Computed values

We ran DFT-PBEsol on LiCuIn2F8 in C2/m and found that its average distance d_avg from Cu to the 2 nearest atoms is 2.059 Å and its average distance d_avg from Li to the 2 nearest atoms is 1.973 Å.